| Compound | Space group | Functional | Result |
|---|---|---|---|
| Ca$_4$ZrTa$_3$N$_8$ | R-3m | r²SCAN | ⟨q$_{Bader}$⟩(Ca) 1.38 e; ⟨q$_{Bader}$⟩(Zr) 2.21 e; ⟨q$_{Bader}$⟩(Ta) 2.34 e; ⟨q$_{Bader}$⟩(N) -1.84 e |
| Sr$_2$UNpS$_6$ | P2$_1$/c | r2SCAN+rVV10 | abs(m$_{spin}$) on U (SOC) 1.70 Bohr magnetons; abs(m$_{spin}$) on Np (SOC) 2.82 Bohr magnetons; net spin moment with SOC 4.75 μB per formula unit |